zincblende AlN with 25% La cation substitution, relaxed lattice parameters and positions (zero stress), one Al36La12N48 SQS, no configurational averaging | DFT-LDA (remark: not checked against measurements) | energy difference from the wurtzite phase, E − E_wurtzite -54.8 meV per formula unit
zincblende AlN with 25% B cation substitution, relaxed lattice parameters and positions (zero stress), one Al36B12N48 SQS, no configurational averaging | HSE06 on r2SCAN+rVV10 geometries (remark: not checked against measurements) | energy difference from the wurtzite phase, E − E_wurtzite 112.7 meV per formula unit
layered hexagonal (held flat) ZnO with Mg on 25% of the cation sites, with the dopants filling adjacent basal planes in turn, stress-free, Zn36Mg12O48 cell | r2SCAN+rVV10 (remark: not checked against measurements) | energy difference from the wurtzite phase, E − E_wurtzite 56.8 meV per formula unit
layered hexagonal AlN doped with 41.7 cat% In, held flat, relaxed lattice parameters and positions (zero stress), one Al28In20N48 SQS, no configurational averaging | DFT-LDA (remark: not checked against measurements) | energy difference from the wurtzite phase, E − E_wurtzite 329.7 meV per formula unit
zinc blende Ga0.75Sc0.25N with Y on 2.08% of the cation sites, stress-free, one quasi-random Ga35Sc12YN48 cell | r2SCAN+rVV10 (remark: not checked against measurements) | energy difference from the wurtzite phase, E − E_wurtzite 58.6 meV per formula unit
zinc-blende-type ZnO alloyed with Li and Ga at cation fractions of 8.33% and 8.33%, respectively, relaxed lattice parameters and positions (zero stress), one Zn40Li4Ga4O48 SQS, no configurational averaging | DFT-LDA (remark: not checked against measurements) | energy difference from the wurtzite phase, E − E_wurtzite -3.3 meV per formula unit
rocksalt-structured ZnO with substitutional Mg at a cation fraction of 50%, relaxed lattice parameters and positions (zero stress), one Zn24Mg24O48 SQS, no configurational averaging | r²SCAN (remark: the same calculation in r2SCAN+rVV10 missed its lab check) | energy difference from the wurtzite phase, E − E_wurtzite -6.8 meV per formula unit
layered hexagonal (held flat) ZnO with Mg on 25% of the cation sites, stress-free, one quasi-random Zn36Mg12O48 cell | r²SCAN (remark: not checked against measurements) | energy difference from the wurtzite phase, E − E_wurtzite 71.2 meV per formula unit
rock salt AlN with Hf on 8.33% of the cation sites and C on 8.33% of the anion sites, stress-free, one quasi-random Al44Hf4C4N44 cell | DFT-LDA (remark: the same calculation in r2SCAN+rVV10 missed its lab check) | energy difference from the wurtzite phase, E − E_wurtzite 190.9 meV per formula unit
zincblende Al0.67Sc0.33N with 16.7% Gd cation substitution, relaxed lattice parameters and positions (zero stress), one Al24Sc16Gd8N48 SQS, no configurational averaging | DFT-LDA (remark: not checked against measurements) | energy difference from the wurtzite phase, E − E_wurtzite 145.3 meV per formula unit
zinc blende Al0.67Sc0.33N with Ga on 33.3% of the cation sites, stress-free, one quasi-random Sc16Al16Ga16N48 cell | GGA-PBEsol (remark: not checked against measurements) | energy difference from the wurtzite phase, E − E_wurtzite 72.3 meV per formula unit
Zn/Ta co-substituted AlN in the layered hexagonal phase, kept flat, with cation-site fractions of 4.17% and 2.08%, respectively, relaxed lattice parameters and positions (zero stress), one Al45Zn2TaN48 SQS, no configurational averaging | r²SCAN (remark: not checked against measurements) | energy difference from the wurtzite phase, E − E_wurtzite 218.6 meV per formula unit
Mg/Hf co-substituted AlN in the layered hexagonal phase, kept flat, with cation-site fractions of 4.17% and 4.17%, respectively, relaxed lattice parameters and positions (zero stress), one Al44Mg2Hf2N48 SQS, no configurational averaging | DFT-LDA (remark: not checked against measurements) | energy difference from the wurtzite phase, E − E_wurtzite 144.1 meV per formula unit
Ca/Ta co-substituted GaN in the layered hexagonal phase, kept flat, with cation-site fractions of 8.33% and 4.17%, respectively, relaxed lattice parameters and positions (zero stress), one Ga42Ca4Ta2N48 SQS, no configurational averaging | r2SCAN+rVV10 (remark: not checked against measurements) | energy difference from the wurtzite phase, E − E_wurtzite 374.5 meV per formula unit
zinc-blende-type AlN alloyed with Mg and Ta at cation fractions of 4.17% and 2.08%, respectively, relaxed lattice parameters and positions (zero stress), one Al45Mg2TaN48 SQS, no configurational averaging | HSE06 on r2SCAN+rVV10 geometries (remark: not checked against measurements) | energy difference from the wurtzite phase, E − E_wurtzite 67.0 meV per formula unit
zincblende AlN with 29.2% Sc cation substitution, relaxed lattice parameters and positions (zero stress), one Al34Sc14N48 SQS, no configurational averaging | r2SCAN+rVV10 (remark: not checked against measurements) | energy difference from the wurtzite phase, E − E_wurtzite 106.9 meV per formula unit
rock salt GaN with Zn on 6.25% of the cation sites and Mo on 2.08% of the cation sites, stress-free, one quasi-random Ga44Zn3MoN48 cell | GGA-PBEsol (remark: the same calculation in r2SCAN+rVV10 missed its lab check) | energy difference from the wurtzite phase, E − E_wurtzite 790.0 meV per formula unit
zincblende Al0.67Sc0.33N with 50% Ga cation substitution, relaxed lattice parameters and positions (zero stress), one Ga24Sc16Al8N48 SQS, no configurational averaging | DFT-LDA (remark: not checked against measurements) | energy difference from the wurtzite phase, E − E_wurtzite 64.5 meV per formula unit
zinc blende Al0.75Sc0.25N with Ca on 2.08% of the cation sites and Zr on 2.08% of the cation sites, stress-free, one quasi-random Al34Sc12ZrCaN48 cell | r²SCAN (remark: not checked against measurements) | energy difference from the wurtzite phase, E − E_wurtzite 115.4 meV per formula unit
rocksalt (RS) GaN supercell with 6.25 substitutional Be atoms per 100 cation sites and 2.08 compensating vacancies per 100 N sites, relaxed lattice parameters and positions (zero stress), one Ga45Be3N47 SQS, no configurational averaging | DFT-LDA (remark: the same calculation in r2SCAN+rVV10 missed its lab check) | energy difference from the wurtzite phase, E − E_wurtzite 805.8 meV per formula unit
rocksalt-structured AlN with substitutional Cr at a cation fraction of 33.3%, relaxed lattice parameters and positions (zero stress), one Al32Cr16N48 SQS, no configurational averaging | r2SCAN+rVV10 (remark: this method missed its lab check; a structure has almost no gap, so the k-mesh may be too coarse; an electronic state is unsure; sensitive to the k-mesh or electronic state) | energy difference from the wurtzite phase, E − E_wurtzite -132.1 meV per formula unit
zincblende GaN with 8.33% B cation substitution, relaxed lattice parameters and positions (zero stress), one Ga44B4N48 SQS, no configurational averaging | GGA-PBEsol (remark: not checked against measurements) | energy difference from the wurtzite phase, E − E_wurtzite 9.7 meV per formula unit
zinc-blende-type GaN alloyed with Mg and Nb at cation fractions of 33.3% and 16.7%, respectively, relaxed lattice parameters and positions (zero stress), one Ga24Mg16Nb8N48 SQS, no configurational averaging | GGA-PBEsol (remark: not checked against measurements) | energy difference from the wurtzite phase, E − E_wurtzite 52.4 meV per formula unit
rock salt AlN with Ga on 66.7% of the cation sites, stress-free, one quasi-random Ga32Al16N48 cell | HSE06 on r2SCAN+rVV10 geometries (remark: the same calculation in r2SCAN+rVV10 missed its lab check) | energy difference from the wurtzite phase, E − E_wurtzite 770.9 meV per formula unit